Q: What does TASK give for a Hf2CuGe2(100) slab (C2/m, no. 12) (8.9-Å-thick slab)?
A: The computed energy gap is 0.00 eV.